DFT results

compound & symmetry & functional & remark & highest LO frequency of the IR-active modes [cm^-1] \\
\hline
Cs3PO4 & No. 62 & DFT-r2SCAN & - & 1034 \\
Bi2Ba2O7 & No. 74 & DFT-r2SCAN & - & 625 \\
KZn(HPO4)(H2PO4)·H2O & No. 2 & DFT-r2SCAN & - & 3591 \\
Ba8CaB6N12 & Pm-3m & DFT-r2SCAN & has imaginary modes & 1739 \\
CrON & No. 12 & r2SCAN and PBEsol+U & - & 644 \\
Ni7Sr9O21 & No. 167 & r2SCAN+U and HSE06 & - & 693 \\
Cu2Mg3P3O12 & No. 15 & r2SCAN and HSE06 & - & 1168 \\
NbK3Se4 & No. 62 & r2SCAN and r2SCAN+rVV10 & - & 340 \\
PdCoF6 & No. 148 & r2SCAN+U and HSE06 & - & 634 \\
BaCuPO4F & No. 19 & r2SCAN and HSE06 & - & 1143 \\
trigonal Se & P3121 & r2SCAN and r2SCAN+rVV10 & - & 222 \\
CH3Cl3Te & No. 14 & r2SCAN and r2SCAN+rVV10 & - & 3182 \\
Al2YN3 & No. 36 & DFT-r2SCAN & - & 843 \\
RhZnSr2O6 & No. 14 & r2SCAN and HSE06 & - & 707 \\
SrP8N14 & No. 63 & DFT-r2SCAN & - & 1579 \\
hexagonal GaTe & P63/mmc & r2SCAN and r2SCAN+rVV10 & - & 203 \\
GaCa6N5 & No. 193 & DFT-r2SCAN & - & 716 \\
CuAsO4 & No. 12 & r2SCAN and r2SCAN+rVV10 & - & 753 \\
Zn3P2S8 & No. 118 & DFT-r2SCAN & - & 629 \\
ZnNdCsTe3 & No. 63 & r2SCAN and r2SCAN+rVV10 & - & 193 \\
Al2SbP & No. 122 & r2SCAN and r2SCAN+rVV10 & - & 452 \\
MgBe2As2 & P-3m1 & DFT-r2SCAN & - & 506 \\
GaSe2 & P-1 & r2SCAN and r2SCAN+rVV10 & - & 308 \\
MoNa3O3F3 & No. 146 & DFT-r2SCAN & - & 937 \\